Computed values

Compound  System  Functional  Result
α-SnO  Sn-site Ce (Ce_Sn)  r²SCAN+rVV10  Bader charge of the Ce atom (defect charge +1) 1.99 e
ferroelectric LiTaO3  Ta-site Ce (Ce_Ta)  r²SCAN  Bader charge of the Ce atom (defect charge +3) 2.40 e; Bader charge of the Ce atom (defect charge +1) 2.42 e; Bader charge of the Ce atom (defect charge -1) 2.41 e; Bader charge of the Ce atom (defect charge -2) 2.17 e